Simulation summary

r2SCAN predicts that PbGa2Se2Te2 in Cccm has a hole eff. mass (directional harmonic avg.) of 0.497 m₀.
r2SCAN gives hafnium disulphide in P-3m1 (with the lattice vectors of HfSe2) a hole eff. mass (directional harmonic avg.) of 0.978 m₀.
r2SCAN+D3(BJ) gives C13H12Cl2N2OZn in P-1 (remark: doubtful: the cell isn't fully relaxed) a hole eff. mass (directional harmonic avg.) of 5.992 m₀.
r2SCAN+D3(BJ) predicts that C11H24Cl6Ga2Te2 in P-1 (under 1 GPa pressure) has a hole eff. mass (directional harmonic avg.) of 5.432 m₀.